Compound & Space group & Case & Theory & Remark & Result \\
\hline
corundum (Al$_{2}$O$_{3}$) & - & $\mathrm{Hf_{Al}}$–$\mathrm{Zr_{Al}}$ center, in its lowest form at each charge & HSE06 & the supercell may bias an open shell's anisotropy; not checked against measurements & strain derivative of the defect formation energy, dE_f/dε, for biaxial tension in the (001) plane, q = -1, E$_{F}$ at the VBM -686 meV/%; rate of change of the formation energy with uniaxial-stress tensile strain along [100], q = -1, Fermi energy at the valence band edge, lowest value over orientations -280 meV/%; maximum strain derivative of the defect formation energy over orientations, uniaxial tension along [100], charge state -1, Fermi level at the VBM -219 meV/% \\
bixbyite Y$_{2}$O$_{3}$ & - & $\mathrm{Zr_{Y}}$–$\mathrm{H_{i}}$ center, charge -1, spin 1/2, on the Y site with 6 O at a mean 2.28 Å, about C1 symmetry, nucleus: Y with 6 O at 2.25 to 2.36 Å, 3.78 Å from the atom with the most spin & DD-PBE0 on HSE06 geometries & hardly checked against measurements for such a metal; the isotropic part lacks core polarization & ⁸⁹Y isotropic hyperfine coupling constant -2.62 MHz; ⁸⁹Y dipolar hyperfine coupling constant T (A∥ = A$_{iso}$ + 2T) -1.38 MHz \\
tungsten sulfide (WS$_{2}$) & P6$_{3}$/mmc & 2H polytype, in tension along [2-1-10], other stresses relaxed & r²SCAN+rVV10 & the structure may change to another form before the highest stress & σ$_{true}$ (tension, ε = 20%) 21.1 GPa; σ$_{true}$ (tension, ε = 22.5%) 21.5 GPa; σ$_{true}$ (tension, ε = 25%) 21.1 GPa \\
In-P hydrolysis step in acidic wet etching of InP (modeled by the InCl$_{2}$(H$_{2}$O)-PH$_{2}$ cluster) with aqueous H$_{3}$O⁺ & - & 3 further explicit waters, etchant at 1 mol/L, hydrolysis & PBE0-D3(BJ)/SMD//B3LYP-D4 & this method missed its lab check; includes the metal's uptake of water; the metal may hold too few waters & G(TS1) − G(separated reactants), 2 H transfers, 25 °C 57.7 kJ/mol \\
reactant complex of the gas-phase protolysis ScCp2Cl + HCOOH → Sc(HCOO)CpCl + CpH & - & singlet & ωB97M-V//ωB97X-D3(BJ) & not checked against measurements & ΔH(298 K) relative to separated reactants -110.5 kJ/mol \\
Co-Al compound CoAl & Pm$\bar{3}$m & anti-site disordering, long-range order parameter 0.75, where 1 is ordered and 0 random, begun with parallel moments & PBEsol & from only two cells & average local moment magnitude 0.24 μB; highest absolute value of the atom-resolved magnetic moments m$_{i}$ 1.74 μB \\
Zr & P6$_{3}$/mmc & diffusion of interstitial fluorine, at the highest saddle for diffusion in three dimensions, F next to 4 Zr & r²SCAN & - & shortest F-Zr interatomic distance 2.12 Å; separation of the fluorine atom from the closest ideal F-neighboring zirconium lattice site 1.83 Å; site-to-site distance d for the F jump 2.05 Å \\
α-cristobalite SiO$_{2}$(101) with a single-silanol density of 4.9 nm⁻² & - & band of the Si-O stretch of OH bonded to Ru and Si (one mode per cell) at the reacting site after the step O-Ru(C5H5)(CO)2* + H2O → O-Ru(OH)(CO)2* + CpH (earlier: RuCpEt(CO)2 binds at O-H and loses Et as C2H6), 1.6 nm² cell & rev-vdW-DF2 & such values missed their lab check in r2SCAN+rVV10; the product may have lower forms & harmonic vibrational wavenumber ν̃ 800 1/cm \\